Simulation summary

crystal	symmetry	case	method	calculated band gap [eV]	experimental value
tetragonal ordered Al$_{0.5}$In$_{0.5}$N	P$\bar{4}$m2	-	PW91	1.2	Al0.5In0.5N (alloy, wurtzite, P63mc): optical gap = 2.56 eV (film, sputtered on sapphire, degenerate n-type 10^20-10^21 cm-3, Burstein-Moss shifted)
orthorhombic platinum palladium nickel silicide (PtPd$_{3}$Ni$_{2}$Si$_{3}$)	Amm2	-	DFT (LDA)	0.0	-
AlB2-type ThAl$_{2}$	-	-	r2SCAN+rVV10	0.0	-
InGaAl2N4	Cm, no. 8	-	PBE0@PBE	3.7	-
cubic plumbous fluoride	-	-	HSE06@PBE	5.7	band gap = 5.0 eV (cubic)
tetragonal Ta-Ti-Mo compound TaTiMo$_{10}$	I4/mmm	-	DFT-PBE	0.0	-
tetragonal LaYO$_{2}$H$_{2}$	P4/nmm	-	vdW-DF-cx	2.3	-
zinc-blende gallium mononitride (110)	-	thickness t = 4.8 Å	PW91	1.2	bulk GaN (zincblende, F-43m): band gap = 3.3 eV (0 K, direct)
rhombohedral lanthanum scandium oxide (La$_{3}$ScO$_{6}$)	R3	-	DFT-PBEsol	4.0	-
monoclinic ordered GaSe$_{0.875}$S$_{0.125}$	Cm	2D slab, 1-layer-thick film	HSE06@PBE	2.9	-
gallium(III) antimonide	-	(110)-cut slab, film thickness ~11 Å	PBE0@PBE	1.6	-
rhombohedral ordered InP$_{0.5}$As$_{0.5}$ (11$\bar{2}$0)	R3m	thickness t = 8.6 Å	DFT-PBE	1.0	-